| compound | space group | theory | theoretical energy band gap [eV] |
|---|---|---|---|
| Cr3F7 | #65 | r²SCAN+U | 2.48 |